DFT results

Within hybrid DFT (HSE06), the (11-20) facet of intermetallic PdNi5 [P-6m2] (3.8 Å film) (remark: doubtful: it includes the strain energy of another functional's geometry) is found to have a surface energy of 1.47 J/m2.
A neutral In antisite on the Bi site in InBi2Se4I [C2/m] (24-atom cell, from the pure elements) was studied in r2SCAN-L (remark: doubtful: it includes the strain energy of another functional's geometry), where its defect formation energy equals 0.22 eV.
HgCu2SiSe2Te2 [Fmm2] was studied in DFT (PBEsol) (remark: without LO-TO splitting), where its top optical phonon equals 372 cm-1.
Within hybrid DFT (HSE06), a neutral missing Cu atom (next to 10 Cu and 2 P) in copper phosphide (Cu7P) [Fm-3m] (32-atom cell, P-rich) (remark: doubtful: it includes the strain energy of another functional's geometry) is found to have a defect formation energy of 0.51 eV.
Within r2SCAN+D4, a neutral missing In atom (site 4 of 6) in indium gallium aluminum nitride (In6GaAlN8) [Pm] (32-atom cell) is found to have a net spin moment of the cell of 3 μB and a largest spin moment on one atom of 0.691 μB.
Within HSEsol, substitutional Ga on the Ge site (4-fold site) in barium iridium germanide (BaIrGe3) [I4mm] (1 in 15) is found to have a density of states within about 0.4 eV of the Fermi level of 0.370 states/eV per atom.
Within BEEF-vdW, the (001) facet of intermetallic MgAu6Zn5 [Immm] (6.6 Å film) is found to have a density of states within about 0.2 eV of the Fermi level of 0.403 states/eV per atom.
Within r2SCAN+D3(BJ)-ATM+SOC, substitutional Sn on the Ga site in intermetallic CaZn3Ga [I4mm] (1 in 5) is found to have a density of states within about 0.4 eV of the Fermi level of 0.367 states/eV per atom.
MgCd2CuO4 [Cmmm] was studied in SCAN0, where its net moment equals 0.12 μB/atom.
The (110) facet of chromium tantalum carbide (CrTaC2) [P4/mmm] (6.5 Å film) was studied in HISS, where its calculated band gap equals 0.00 eV.
Within DFT (PBEsol), platinum cobalt silicide (PtCo3Si2) [Pmc21] is found to have an energy of formation of -0.52 eV/atom.
Within DFT (PBEsol), intermetallic Au2Al [Fmmm] is found to have a volume of 16.1 Å³/atom.